First-principles data

r2SCAN+rVV10 run on pristine copper (111) substrate, surface Cu atom (bonded to H and 9 Cu; level with the adsorbate-free surface's top heavy atom; one of 3 alike) beside reacted Ge2H6 (split into Ge2H5 (on Cu) and H (on Cu)), adsorbed at an areal density of 1.14/nm² (remark: other products may be lower) finished: Cu–H bond length = 1.71 Å, Cu-Cu bond length (min) = 2.49 Å, maximum Cu–Cu bond length = 2.57 Å